At the r2SCAN+rVV10 level, a surface N atom (bonded to 4 Si; 1.9 Å below the adsorbate-free surface's top heavy atom) beside intact adsorbed BCl3 on bare β-Si3N4(10-10) (coverage 0.76 per nm²) (remark: at best metastable, as a reacted form is lower; a bond of the surface opens) shows a N-Si bond length (min) of 1.84 angstrom and a maximum N–Si bond length of 2.07 angstrom.